Computed values

CaZrV2O8 (C2/c) / r²SCAN+rVV10 / net magnetic moment μ: 0.00 μ_B/atom
α-Si3N4 / DFT (r2SCAN) / net magnetic moment μ: 0.00 μ_B/atom